Compound	System	Functional	Remark	ion-clamped dielectric constant perpendicular to c	Optical dielectric constant along the c-axis
wurtzite AlN with Ca on 25% of the cation sites and Ti on 25% of the cation sites	stress-free, one quasi-random Al24Ca12Ti12N48 cell	r²SCAN+rVV10	this method missed its lab check	5.49	5.61